crystal & case & method & remark & change in adsorption energy from the clean surface (positive if weaker) [eV] \\
\hline
CH$_{3}$O on Ru(10$\bar{1}$5) precovered with 1.8 ethylbenzene molecules per nm² & 1.69 nm² cell, PhEt: ethylbenzene & optB88-vdW//rev-vdW-DF2 & the same calculation in rev-vdW-DF2 missed its lab check on clean surfaces; the clean surface's cell may differ in width & 0.08 \\
CH3 adsorbed on Mo(321) precovered with 1.2 C6H6 per nm² & 1.67 nm² cell & optB88-vdW//rev-vdW-DF2 & the same calculation in rev-vdW-DF2 missed its lab check on clean surfaces; the clean surface's cell may differ in width & 0.02 \\
COOH adsorbed on Rh(111) precovered with 2.5 Me-amd per nm² & 1.57 nm² cell, Me-amd: N,N'-dimethylacetamidinate & optB88-vdW//rev-vdW-DF2 & the same calculation in rev-vdW-DF2 missed its lab check on clean surfaces; the clean surface's cell may differ in width & -0.34 \\
Ir(Me-amd)(CO)2 adsorbed on Ir(111) precovered with 7.4 Si per nm² & 1.61 nm² cell, Me-amd: N,N'-dimethylacetamidinate & optB88-vdW//rev-vdW-DF2 & the same calculation in rev-vdW-DF2 missed its lab check on clean surfaces; the surface itself rearranges; it binds differently on the clean surface & 0.25 \\